OH-terminated amorphous SiO₂ (4.1 OH nm⁻²), reaction O-[C4H12NSi]* + Hf(NO3)4 → O-Hf(NO3)3* + [C4H12NSi]NO3 at a full inhibitor layer of bis(dimethylamino)dimethylsilane (bound by SiMe2(NMe2)2 + H* → SiC4H12N* + C2H7N; 2.1 per nm²), less one molecule per cell,, 1.45 nm² cell by optB88-vdW//r²SCAN+rVV10 (remark: not checked against measurements; one patch of a glass that a learned potential made; the reference layer relaxed to a lower form; the slab has a lower form) => energy of the transition state with respect to the separated reactants 0.89 eV, barrier height measured from the adsorbed state 1.99 eV, energy of the adsorbed products relative to the separated reactants -0.32 eV, reaction energy from the separated reactants to the separated products 0.96 eV